[DFT (r2SCAN)] Nb4ZnC2As [P-6m2]: nearest neighbours (Nb–C) = 2.18 Å, nearest neighbours (Nb–As) = 2.64 Å, nearest neighbours (Nb–Zn) = 2.84 Å
[DFT (r2SCAN)] rhombohedral YV₆Sn₄ [R-3m]: mean Bader basin volume (Y) = 15.6 Å³, mean Bader basin volume (V) = 13.4 Å³, mean Bader basin volume (Sn) = 25.6 Å³
[DFT (r2SCAN)] orthorhombic Ba₂Cu₃Zn [Fmmm]: permittivity at 633 nm (ε1) = -8.3, permittivity at 633 nm (ε2) = 12
[DFT (r2SCAN)] tetragonal La₂MgCu₃Ge₄ [P-4m2]: unscreened plasma energy of free electrons = 3.65 eV, least unscreened plasma energy over polarisations = 2.76 eV, lowest plasmon = 14.24 eV, sunlight absorbed by an opaque piece = 45 %, daylight through a 10 nm film = 24 %, width of hyperbolic range = 0.00 eV